QSGW predicts that antiperovskite Sr3SnO (Pm-3m) has a lowest direct quasiparticle bandgap at the QSGW level of 0.37 eV. r²SCAN, harmonic gives CaHoCd4 (No. 191) a frequency of the lowest-lying optic mode at the Brillouin-zone centre (r²SCAN, imaginary taken as negative) of 61 1/cm, a highest zone-centre mode frequency from r²SCAN, neglecting LO–TO splitting of 172 1/cm, a minimum r2SCAN phonon frequency at cell-doubling zone-boundary points (negative if imaginary) of 29 1/cm, a most negative vibrational frequency with the r2SCAN meta-GGA (0 if all frequencies are real) of 0 1/cm, an ω_max (r2SCAN) of 175 1/cm and a r2SCAN phonon frequency averaged over all modes of 100 1/cm. r2SCAN gives Sc4C3 (I-43d) a mass density of 3.84 g cm⁻³, an energy relative to the most stable decomposition products of -46 meV atom⁻¹ and a cohesive energy E_c of 6.21 eV per atom. PBEsol predicts that TiNb2B4 (No. 71) has a ΔH_f of -0.9 eV per atom.